r2SCAN+rVV10 predicts that the (110) surface of zircon-type ScVO4 (I41/amd) (atoms: as cut, against: InP) has an ionization potential (semilocal DFT) of 8.04 eV and a CBM depth below vacuum (semi-local functional) of 5.03 eV.